Computed values

We ran hybrid DFT (HSE06) on SbO(AsO4) in P4/n and found that its calculated least direct gap is 4.00 eV and its calculated band gap with spin-orbit coupling is 3.54 eV. When CoBiO3 in R3c is calculated with hybrid DFT (HSE06), the calculated least direct gap is 2.05 eV. We ran hybrid DFT (HSE06) on CaLa2ZrO6 in P21/c and found that its calculated least direct gap is 6.16 eV. When Hg9Cd9Zn2Te4S16 in P2 is calculated with hybrid DFT (HSE06), the calculated least direct gap is 0.99 eV and the calculated band gap with spin-orbit coupling is 0.87 eV.